Relaxed structures from a DFT study of Mg substituting for Ni at the Σ5 (310)[001] symmetric tilt grain boundary in fluorite NiSi2

They can include metastable forms and reference structures, such as a clean host or a free molecule. Learned potentials proposed many of the starting structures, and made any amorphous part.

A slab (1 Mg, 55 Ni and 112 Si atoms), relaxed in r2SCAN with the first 26 atoms held:
168
Lattice="5.3861 8.5162 0 -5.3861 8.5162 0 0 0 37.64" pbc="T T F"
Ni -0.23 6.217 18.13
Ni -0.23 14.733 18.13
Si -4.056 10.479 18.212
Si 1.33 10.479 18.212
Si -1.439 10.577 18.234
Si 3.947 10.577 18.234
Si -1.525 4.531 19.101
Si -1.525 13.046 19.101
Si 1.354 4.805 19.171
Ni -2.628 8.946 19.198
Ni 2.758 8.946 19.198
Si 1.354 13.321 19.171
Ni -4.043 7.02 19.839
Si -1.496 6.996 19.829
Ni 1.343 7.019 19.839
Si 3.89 6.996 19.829
Si 0.082 2.97 19.974
Si 0.082 11.487 19.974
Ni -2.606 5.163 21.07
Ni 2.78 5.162 21.07
Si -3.947 8.991 21.174
Si 1.439 8.991 21.174
Si -1.452 9.127 21.224
Si 3.934 9.127 21.224
Ni 0.034 2.175 22.011
Ni 0.034 10.691 22.011
Si 2.556 4.204 6.509
Si 2.554 12.725 6.508
Si 1.258 2.428 7.276
Si 1.261 10.945 7.276
Si -0.974 3.219 7.65
Si -0.972 11.736 7.652
Si 0.85 4.912 8.06
Si 0.851 13.431 8.06
Ni -0.115 0.993 8.221
Ni -0.115 9.511 8.22
Si -4.033 7.877 8.911
Si -1.598 7.87 8.908
Si 1.353 7.878 8.91
Si 3.788 7.869 8.908
Ni -2.833 12.037 9.002
Ni 2.554 12.037 9.003
Ni -0.075 6.218 9.739
Ni -0.075 14.734 9.739
Si -4.157 10.373 9.833
Si -1.477 10.365 9.805
Si 1.23 10.373 9.834
Si 3.909 10.364 9.805
Si -1.467 4.524 10.548
Si -1.467 13.04 10.548
Si 1.225 4.481 10.594
Si 1.225 12.998 10.595
Ni -2.823 8.768 10.791
Ni 2.562 8.768 10.791
Si -4.187 7.05 11.441
Si -1.448 7.042 11.4
Si 1.199 7.05 11.441
Si 3.938 7.042 11.4
Ni -0.121 2.785 11.504
Ni -0.121 11.302 11.505
Ni -2.819 5.378 12.317
Ni 2.567 5.378 12.317
Si -4.18 9.616 12.386
Si -1.467 9.633 12.374
Si 1.206 9.617 12.386
Si 3.919 9.633 12.374
Si -1.483 3.671 13.128
Si 1.234 3.668 13.149
Si -1.483 12.187 13.129
Si 1.234 12.185 13.149
Ni -0.151 7.903 13.173
Ni -0.151 16.419 13.173
Si -1.508 6.242 14.02
Si 1.222 6.241 14.003
Si 3.877 6.242 14.02
Si 1.222 14.757 14.003
Ni -2.815 10.506 14.057
Ni 2.571 10.506 14.057
Ni -0.133 4.533 14.799
Ni -0.132 13.049 14.8
Si -4.182 8.795 14.866
Si -1.473 8.792 14.881
Si 1.204 8.795 14.866
Si 3.913 8.792 14.881
Si -1.454 2.857 15.701
Si 1.209 2.863 15.706
Ni -2.866 7.132 15.729
Ni 2.52 7.132 15.729
Si -1.454 11.374 15.702
Si 1.209 11.379 15.706
Ni -0.098 1.147 16.544
Si -1.499 5.407 16.482
Si 1.181 5.404 16.519
Ni -0.098 9.663 16.545
Si -1.499 13.924 16.483
Si 1.181 13.921 16.519
Ni -2.83 12.257 17.336
Ni 2.556 12.257 17.336
Si -1.476 7.993 17.391
Si 3.911 7.993 17.391
Si -4.136 7.938 17.601
Si 1.25 7.938 17.601
Si -3.998 6.659 22.084
Si 1.382 6.654 22.084
Si -1.298 6.67 22.177
Si 4.078 6.676 22.178
Si -1.339 3.994 22.705
Si 1.435 3.998 22.704
Si -1.33 12.511 22.704
Si 1.427 12.516 22.705
Ni -2.633 8.307 23.075
Ni 2.731 8.307 23.075
Ni 0.052 5.696 23.713
Si -3.992 10.02 23.733
Ni 0.051 14.225 23.704
Si -1.283 10.021 23.776
Si 1.374 10.019 23.753
Si 4.082 10.025 23.757
Si -4.007 7.4 24.638
Si 1.367 7.405 24.647
Ni -2.635 11.724 24.551
Ni 2.722 11.725 24.552
Si -1.269 7.42 24.673
Si 4.104 7.413 24.667
Ni 0.056 0.619 25.423
Si -1.296 4.85 25.394
Si 1.393 4.848 25.398
Si -1.283 13.375 25.398
Si 1.377 13.374 25.405
Ni 0.057 9.144 25.479
Si -1.309 2.313 26.235
Si 1.407 2.314 26.234
Ni -2.639 6.52 26.289
Ni 2.732 6.519 26.291
Si -1.316 10.844 26.291
Si 1.414 10.845 26.293
Ni 0.046 3.979 27.088
Si -3.975 8.247 27.099
Si 4.076 8.246 27.102
Si -1.338 8.274 27.128
Si 1.437 8.273 27.129
Ni 0.045 12.525 27.119
Ni -2.68 9.946 27.917
Ni 2.785 9.943 27.916
Si -1.275 5.699 27.965
Si 1.369 5.696 27.968
Si -1.338 14.177 28.021
Si 1.434 14.177 28.018
Ni 0.046 7.438 28.68
Ni 0.05 15.894 28.651
Si -1.279 3.065 28.859
Si 1.378 3.068 28.854
Si -1.366 11.692 28.885
Si 1.464 11.688 28.876
Ni -2.52 4.846 29.647
Ni 2.614 4.849 29.652
Si -4.109 9.144 29.739
Si -1.293 9.113 29.712
Si 1.393 9.108 29.701
Si 4.212 9.147 29.749
Ni 0.053 10.767 30.308
Si -1.2 6.589 30.514
Si 1.289 6.591 30.518
Si -1.181 14.987 30.479
Si 1.279 14.984 30.483
Mg 0.046 4.207 30.878
Ni -2.707 8.111 31.084
Ni 2.801 8.11 31.083

A slab (1 Mg, 55 Ni and 112 Si atoms), relaxed in r2SCAN with the first 26 atoms held:
168
Lattice="5.3861 8.5162 0 -5.3861 8.5162 0 0 0 37.64" pbc="T T F"
Ni -0.23 6.217 18.13
Ni -0.23 14.733 18.13
Si -4.056 10.479 18.212
Si 1.33 10.479 18.212
Si -1.439 10.577 18.234
Si 3.947 10.577 18.234
Si -1.525 4.531 19.101
Si -1.525 13.046 19.101
Si 1.354 4.805 19.171
Ni -2.628 8.946 19.198
Ni 2.758 8.946 19.198
Si 1.354 13.321 19.171
Ni -4.043 7.02 19.839
Si -1.496 6.996 19.829
Ni 1.343 7.019 19.839
Si 3.89 6.996 19.829
Si 0.082 2.97 19.974
Si 0.082 11.487 19.974
Ni -2.606 5.163 21.07
Ni 2.78 5.162 21.07
Si -3.947 8.991 21.174
Si 1.439 8.991 21.174
Si -1.452 9.127 21.224
Si 3.934 9.127 21.224
Ni 0.034 2.175 22.011
Ni 0.034 10.691 22.011
Si 2.549 12.689 6.533
Si 2.53 4.472 6.634
Si 1.427 2.452 7.295
Si 0.749 11.471 7.478
Si -0.948 3.185 7.633
Si 0.745 4.91 8.077
Si -0.943 13.111 8.06
Ni -0.061 1.049 8.188
Si 1.447 13.968 8.183
Si -4.031 7.886 8.852
Si -1.583 7.949 8.938
Si 1.408 7.947 8.945
Si 3.828 7.931 8.88
Ni -2.799 12.019 9.016
Ni 2.564 12.125 9.044
Si 1.13 10.298 9.577
Ni -0.059 6.309 9.728
Si -1.483 10.255 9.695
Ni -0.171 14.698 9.693
Si 3.947 10.428 9.793
Si -4.157 10.403 9.864
Si 1.223 4.522 10.58
Si -1.452 4.569 10.581
Si -1.457 12.984 10.595
Si 1.2 13.004 10.636
Ni -2.91 8.697 10.796
Ni 2.617 8.829 10.791
Si -1.466 7.039 11.419
Si 1.236 7.095 11.436
Si 3.936 7.067 11.406
Ni -0.124 11.232 11.433
Ni -0.106 2.841 11.52
Si -4.245 7.009 11.46
Ni -2.841 5.369 12.341
Ni 2.587 5.387 12.299
Si -1.493 9.601 12.331
Si -4.196 9.624 12.389
Si 1.226 9.617 12.379
Si 3.929 9.676 12.383
Si -1.49 3.678 13.149
Si 1.222 12.144 13.125
Si -1.474 12.157 13.106
Si 1.25 3.691 13.156
Ni -0.144 7.898 13.163
Ni -0.17 16.431 13.184
Si -1.511 6.244 14.02
Si 1.226 6.24 13.999
Si 3.877 6.245 14.022
Ni -2.808 10.502 14.043
Si 1.215 14.769 14.018
Ni 2.572 10.505 14.077
Ni -0.128 4.539 14.805
Ni -0.135 13.037 14.775
Si -4.182 8.796 14.865
Si -1.465 8.793 14.87
Si 1.203 8.794 14.861
Si 3.905 8.791 14.891
Si -1.453 2.862 15.708
Si 1.214 2.861 15.698
Ni -2.861 7.137 15.733
Ni 2.516 7.126 15.73
Si -1.455 11.368 15.702
Si 1.208 11.38 15.711
Ni -0.095 1.15 16.544
Si -1.498 5.41 16.484
Si 1.18 5.404 16.525
Ni -0.096 9.662 16.546
Si -1.498 13.916 16.476
Si 1.18 13.919 16.511
Ni -2.83 12.254 17.335
Ni 2.554 12.263 17.34
Si -1.475 7.994 17.391
Si 3.911 7.994 17.39
Si -4.134 7.941 17.603
Si 1.248 7.936 17.6
Si -4.002 6.656 22.084
Si 1.384 6.655 22.083
Si -1.3 6.672 22.175
Si 4.087 6.672 22.177
Si -1.335 3.989 22.707
Si 1.432 3.993 22.707
Si -1.335 12.51 22.707
Si 1.431 12.515 22.708
Ni -2.641 8.304 23.073
Ni 2.741 8.304 23.073
Ni 0.051 5.699 23.707
Si -4 10.019 23.736
Si 1.381 10.014 23.748
Ni 0.052 14.221 23.714
Si -1.29 10.017 23.773
Si 4.091 10.023 23.761
Si -4.007 7.401 24.644
Si 1.378 7.394 24.638
Ni -2.65 11.717 24.558
Ni 2.737 11.717 24.557
Si -1.279 7.408 24.666
Si 4.107 7.415 24.669
Ni 0.058 0.626 25.429
Si -1.293 4.853 25.39
Si 1.39 4.853 25.396
Si -1.291 13.366 25.397
Si 1.389 13.365 25.401
Ni 0.057 9.12 25.454
Si -1.295 2.324 26.268
Si 1.396 2.324 26.271
Ni -2.644 6.517 26.298
Ni 2.738 6.518 26.297
Si -1.308 10.827 26.268
Si 1.408 10.827 26.269
Ni 0.046 4.015 27.088
Si -3.973 8.265 27.098
Si -1.316 8.251 27.121
Si 1.42 8.253 27.119
Si 4.076 8.264 27.098
Ni 0.047 12.498 27.088
Ni -2.655 9.941 27.895
Ni 2.765 9.941 27.893
Si -1.296 5.678 27.993
Si 1.392 5.676 27.993
Si -1.281 14.187 27.983
Si 1.378 14.184 27.983
Ni 0.051 7.426 28.734
Ni 0.05 15.933 28.651
Si -1.331 3.147 28.871
Si 1.431 3.145 28.863
Si -1.328 11.656 28.874
Si 1.429 11.654 28.865
Ni -2.663 4.862 29.61
Ni 2.758 4.862 29.609
Si -1.367 9.095 29.638
Si 1.469 9.094 29.629
Si -3.976 9.015 29.753
Si 4.077 9.019 29.762
Ni 0.053 2.165 30.289
Ni 0.054 10.651 30.311
Si -1.158 6.341 30.518
Si 1.258 6.341 30.525
Si -1.17 15.007 30.468
Si 1.26 15.003 30.472
Ni -2.536 7.97 31.143
Ni 2.63 7.975 31.144
Mg 0.052 8.423 31.896

A slab (56 Ni and 112 Si atoms), relaxed in r2SCAN with the first 26 atoms held:
168
Lattice="5.3861 8.5162 0 -5.3861 8.5162 0 0 0 37.64" pbc="T T F"
Ni -0.23 6.217 18.13
Ni -0.23 14.733 18.13
Si -4.056 10.479 18.212
Si 1.33 10.479 18.212
Si -1.439 10.577 18.234
Si 3.947 10.577 18.234
Si -1.525 4.531 19.101
Si -1.525 13.046 19.101
Si 1.354 4.805 19.171
Ni -2.628 8.946 19.198
Ni 2.758 8.946 19.198
Si 1.354 13.321 19.171
Ni -4.043 7.02 19.839
Si -1.496 6.996 19.829
Ni 1.343 7.019 19.839
Si 3.89 6.996 19.829
Si 0.082 2.97 19.974
Si 0.082 11.487 19.974
Ni -2.606 5.163 21.07
Ni 2.78 5.162 21.07
Si -3.947 8.991 21.174
Si 1.439 8.991 21.174
Si -1.452 9.127 21.224
Si 3.934 9.127 21.224
Ni 0.034 2.175 22.011
Ni 0.034 10.691 22.011
Si 2.55 12.694 6.534
Si 2.53 4.474 6.633
Si 1.428 2.454 7.294
Si 0.75 11.476 7.478
Si -0.948 3.189 7.634
Si 0.745 4.914 8.077
Si -0.943 13.116 8.059
Ni -0.061 1.052 8.188
Si 1.447 13.972 8.183
Si -4.031 7.889 8.851
Si 3.828 7.935 8.88
Si -1.582 7.952 8.938
Si 1.407 7.95 8.945
Ni -2.799 12.022 9.015
Ni 2.564 12.129 9.044
Si 1.13 10.301 9.577
Ni -0.059 6.313 9.729
Si -1.482 10.258 9.694
Ni -0.171 14.701 9.694
Si 3.947 10.431 9.794
Si -4.157 10.407 9.864
Si 1.224 4.525 10.58
Si -1.452 4.573 10.582
Si -1.457 12.987 10.595
Si 1.2 13.007 10.636
Ni -2.91 8.7 10.796
Ni 2.617 8.832 10.791
Si -1.467 7.042 11.419
Si 1.236 7.098 11.437
Si 3.936 7.07 11.406
Ni -0.124 11.235 11.433
Ni -0.106 2.844 11.52
Si -4.245 7.012 11.46
Ni -2.841 5.372 12.342
Ni 2.587 5.39 12.299
Si -1.493 9.604 12.331
Si -4.196 9.627 12.388
Si 1.226 9.62 12.379
Si 3.929 9.679 12.383
Si -1.491 3.681 13.149
Si 1.222 12.147 13.125
Si -1.474 12.16 13.106
Si 1.25 3.693 13.156
Ni -0.144 7.9 13.163
Ni -0.169 16.433 13.184
Si -1.511 6.246 14.02
Si 1.225 6.242 13.999
Si 3.877 6.247 14.022
Ni -2.808 10.504 14.043
Si 1.215 14.771 14.019
Ni 2.572 10.507 14.077
Ni -0.128 4.54 14.805
Ni -0.135 13.038 14.775
Si -4.182 8.797 14.865
Si -1.465 8.795 14.87
Si 1.203 8.796 14.861
Si 3.905 8.793 14.891
Si -1.452 2.863 15.707
Si 1.214 2.863 15.698
Ni -2.861 7.139 15.733
Ni 2.516 7.127 15.73
Si -1.455 11.369 15.703
Si 1.209 11.381 15.711
Ni -0.095 1.15 16.544
Si -1.498 5.411 16.485
Si 1.18 5.405 16.525
Ni -0.096 9.663 16.546
Si -1.499 13.917 16.476
Si 1.18 13.92 16.511
Ni -2.83 12.254 17.335
Ni 2.554 12.263 17.339
Si -1.474 7.994 17.392
Si 3.911 7.995 17.39
Si -4.134 7.941 17.604
Si 1.248 7.936 17.6
Si -4.002 6.657 22.083
Si 1.383 6.657 22.083
Si -1.302 6.674 22.177
Si 4.083 6.675 22.177
Si -1.335 3.992 22.707
Si 1.429 3.996 22.707
Si -1.335 12.51 22.707
Si 1.43 12.515 22.708
Ni -2.643 8.306 23.076
Ni 2.739 8.306 23.075
Ni 0.051 5.702 23.706
Si -4.001 10.021 23.74
Si 1.38 10.017 23.749
Ni 0.05 14.222 23.705
Si -1.292 10.021 23.772
Si 4.089 10.025 23.763
Si -4.013 7.403 24.643
Si 1.375 7.397 24.643
Ni -2.651 11.721 24.557
Ni 2.735 11.721 24.557
Si -1.28 7.409 24.671
Si 4.108 7.416 24.669
Ni 0.055 0.629 25.437
Si -1.293 4.858 25.393
Si 1.387 4.856 25.399
Si -1.289 13.369 25.391
Si 1.383 13.367 25.396
Ni 0.055 9.128 25.457
Si -1.302 2.326 26.268
Si 1.399 2.326 26.269
Ni -2.654 6.516 26.295
Ni 2.743 6.517 26.295
Si -1.314 10.83 26.269
Si 1.41 10.831 26.27
Ni 0.045 4.008 27.087
Si -3.973 8.264 27.102
Si -1.323 8.251 27.121
Si 1.42 8.252 27.121
Si 4.07 8.264 27.103
Ni 0.045 12.502 27.084
Ni -2.658 9.947 27.899
Ni 2.762 9.948 27.899
Si -1.306 5.667 27.994
Si 1.398 5.665 27.994
Si -1.288 14.184 27.989
Si 1.38 14.183 27.988
Ni 0.046 7.382 28.671
Ni 0.045 15.928 28.652
Si -1.327 3.147 28.87
Si 1.423 3.145 28.864
Si -1.311 11.659 28.876
Si 1.406 11.656 28.87
Ni -2.674 4.848 29.622
Ni 2.764 4.848 29.623
Si -1.392 9.115 29.643
Si 1.487 9.11 29.637
Si -3.985 9.009 29.752
Si 4.079 9.012 29.761
Ni 0.05 2.164 30.3
Ni 0.051 10.659 30.33
Si -1.163 6.296 30.542
Si -1.166 15 30.475
Si 1.257 14.999 30.475
Si 1.257 6.291 30.552
Ni -2.554 7.953 31.133
Ni 2.645 7.953 31.135
Ni 0.047 8.17 31.079
